Computed values

Within r2SCAN meta-GGA, YSc₂InC (space group P4/mmm) is found to have an E_f of -0.79 eV/atom. NiGaPb2O6 (space group R3) was studied in r2SCAN meta-GGA, where its E_f equals -1.29 eV/atom.